Calculated properties

PBE0-D3(BJ)/SMD//B3LYP-D4 with no outer waters gives the aqueous conversion of [Ce(OH)4(H2O)2] (distorted octahedral, singlet) to [Ce(OH)4(H2O)3] (pentagonal bipyramidal, singlet) (balanced by liquid water) (remark: not checked against measurements) a standard-state Gibbs free energy change (25 °C) of 24.3 kJ/mol.
LC-ωPBE-D3(BJ)/SMD//B3LYP-D4 with no outer waters predicts that the aqueous conversion of [Ti(C2H3O2)(OH)3(H2O)] (distorted octahedral, singlet, ligand bound by 2 carboxyl O) to [Ti(C2H3O2)(OH)3] (trigonal bipyramidal, singlet, ligand bound by 2 carboxyl O) (balanced by liquid water; ligand, in any protonation state: acetate) (remark: not checked against measurements) has a standard-state Gibbs free energy change (25 °C) of 1.0 kJ/mol.